We ran PBEsol on HSE06 geometries on Hf-site La adjacent to Hf-site Ta (LaHf–TaHf) in baddeleyite-type hafnium oxide (charge state +1, total spin 1/2, approximate point group C1) and found that its net spin on all the Hf atoms is -0.02 electrons, its net spin on all the La atoms is 0.03 electrons, its net spin on all the O atoms is 0.99 electrons and its net spin on all the Ta atoms is 0.00 electrons.